Computed values

Task: estimate the vdW-DF2 result for rhombohedral SnSi6Ge7 (R3, #146).
Answer: hole mass (harmonic mean over directions) 0.125 m_e

Q: What does PBE+D3 give for orthorhombic Al3PAs2 (Imm2, #44) (-1.5% uniaxial strain along [010])?
A: The hole mass (harmonic mean over directions) is 0.274 m_e.

Q: What does LAK give for tetragonal PbGeO2 (P4mm, #99)?
A: The hole mass (harmonic mean over directions) is 1.566 m_e.

Task: estimate the LAK result for rhombohedral AlIn2Sc2N5 (R3m, #160).
Answer: hole mass (harmonic mean over directions) 0.600 m_e

Task: estimate the AM05 result for rhombohedral Ga4AlP3As2 (R3m, #160).
Answer: hole mass (harmonic mean over directions) 0.164 m_e

Task: estimate the r²SCAN+rVV10 result for InAl4Sb5 (R3m).
Answer: hole mass (harmonic mean over directions) 0.202 m_e

Task: estimate the PBEsol result for KLiNb2O6 (C2) (remark: doubtful).
Answer: hole mass (harmonic mean over directions) 1.713 m_e

Q: What does PBEsol give for an ultrathin sheet of MoWSe4?
A: The hole mass (harmonic mean over directions) is 0.534 m_e.

Task: estimate the PBEsol result for monoclinic GeSiO4 (P2, #3) (-1.5% uniaxial strain along [001], other dimensions held) (remark: doubtful).
Answer: hole mass (harmonic mean over directions) 4.538 m_e

Task: estimate the r2SCAN result for orthorhombic InSc5N6 (Cmmm, #65) (+1% biaxial strain in the (100) plane) (remark: doubtful).
Answer: hole mass (harmonic mean over directions) 0.519 m_e

Task: estimate the LDA result for SrPbZr2O6 (Pmm2) (remark: doubtful).
Answer: hole mass (harmonic mean over directions) 1.843 m_e

Q: What does PW91 give for rhombohedral ZnCdSi2O6 (R3, #146) (remark: doubtful)?
A: The hole mass (harmonic mean over directions) is 2.088 m_e.

Q: What does LDA give for tetragonal NbGaSr2O6 (P4/mmm, #123)?
A: The hole mass (harmonic mean over directions) is 1.287 m_e.

Q: What does r2SCAN give for rhombohedral Al4GaP4As (R3m, #160) (at 6 GPa)?
A: The hole mass (harmonic mean over directions) is 0.358 m_e.

Task: estimate the PBE+D3(BJ) result for GaAl2N3 (P3m1) (+0.75% biaxial strain in the (10-10) plane) (remark: doubtful).
Answer: hole mass (harmonic mean over directions) 0.566 m_e

Q: What does GLLB-SC give for trigonal TiSi3O8 (P3m1, #156) (+1.5% biaxial strain in the (10-10) plane)?
A: The hole mass (harmonic mean over directions) is 1.839 m_e.

Task: estimate the rSCAN result for an ultrathin sheet of tin(II) oxide (remark: doubtful: it relaxed to a cell whose proportions differ from the given one's by over 8%).
Answer: hole mass (harmonic mean over directions) 1.092 m_e

Q: What does r²SCAN+D3(BJ) give for GaB5N3P3 (Amm2)?
A: The hole mass (harmonic mean over directions) is 0.223 m_e.

Q: What does AM05 give for In2Ga2AlN5 (C2221) (+0.5% uniaxial strain along [010])?
A: The hole mass (harmonic mean over directions) is 0.275 m_e.

Task: estimate the optB88-vdW result for rhombohedral NbTaAg2O6 (R3, #146).
Answer: hole mass (harmonic mean over directions) 1.868 m_e

Q: What does PBEsol give for rhombohedral AlInZn3O6 (R3m, #160) (-3% biaxial strain in the (0001) plane, other dimensions held)?
A: The hole mass (harmonic mean over directions) is 1.159 m_e and the mean in-plane stress, positive in tension is -12.77 GPa.

Task: estimate the PBEsol result for monoclinic SnSi5C6 (C2, #5).
Answer: hole mass (harmonic mean over directions) 0.518 m_e

Task: estimate the PBE result for rhombohedral GaScN2 (R-3m, #166) (+1.5% uniaxial strain along [0001]).
Answer: hole mass (harmonic mean over directions) 0.592 m_e, energy relative to the unstrained cell 2.734 meV/atom and uniaxial stress, positive in tension 5.614 GPa

Task: estimate the PBE result for TiMoN2O2 (C2/m) (+1% biaxial strain in the (010) plane).
Answer: hole mass (harmonic mean over directions) 1.913 m_e, energy relative to the unstrained cell 2.578 meV/atom and mean in-plane stress, positive in tension 3.164 GPa